First-principles data

Formula	System	Method	Remark	Result
originally adsorbate-free amorphous InGaZnO4 following oxygen-to-fluorine exchange (3.4 O removed per nm², 2 F added per O removed)	removal of one surface atom as GaF3(g), surface unit cell of 1.16 nm²	r2SCAN+rVV10	not checked against measurements; a rebuilt layer, which a real surface needn't reach; an upper bound; one patch of a glass that a learned potential made	ΔE_rem (minimum over sites found, any ligands supplied by the surface) 5.31 eV
clean wurtzite ZnO(10-10) surface	reaction ZnCl2(NMe3)2* + 2 H* (on O) → Zn vacancy holding 2 H + ZnCl2(NMe3)2(g) at a top Zn atom (originally bonded to 3 O), surface unit cell of 1.34 nm²	RPBE//r2SCAN+rVV10	not checked against measurements; a state may be metastable	desorption energy of the volatile etch product 0.52 eV
thermal ALD cycle Ni(PF3)4 → purge → SiHCl3 → purge → H2 → purge for NiSi on the Ni/Si-terminated (111) surface of NiSi	doses: 10 Pa for 2 s then 100 Pa for 10 s then 100 Pa for 10 s, with 5 s purges	a mean-field microkinetic model on RPBE//rev-vdW-DF2 (worse than guessing on published processes)	this model missed its lab check; no growth of NiSi; that may be false, as this functional puts deposition too far uphill	net Ni growth per cycle at 100 °C 0.00 atoms/nm²; net Si growth per cycle at 100 °C 0.00 atoms/nm²; net Ni growth per cycle at 200 °C 0.00 atoms/nm²; net Si growth per cycle at 200 °C 0.00 atoms/nm²; net Ni growth per cycle at 300 °C 0.00 atoms/nm²; net Si growth per cycle at 300 °C 0.00 atoms/nm²
an O vacancy near the interface of amorphous Al2O3 on β-Ga2O3(-201)	0.7 Å into the amorphous Al2O3 from interface 2, total charge +1, reaction: H in the O vacancy → the vacancy + H on a nearby anion	HSE06	one path at one site in one model; the products have a lower arrangement; not checked against measurements	back-reaction barrier, Eb,rev 0.03 eV; reaction energy, ΔE 2.39 eV